First-principles data

Ga3AlP4 [P-43m], Li on Al's site, an ordered alloy | r2SCAN with HSE06 band edges (remark: a further charge may be stable) | highest stable defect charge state: 4 e | lowest stable charge state: -2 e
a Si dangling bond (backed by three N) with As in place of the Si near the interface of Si3N4 on the polar faces of Al0.25Ga0.75N, 1.0 Å into the amorphous Si3N4 from interface 2, the N face, (000-1), of Al0.25Ga0.75N against Si3N4 | HSE06 (remark: one site in one model; this method missed its lab check) | isotropic As-75 hyperfine coupling constant of the atom with the largest spin density, charge state -1: -9.3 MHz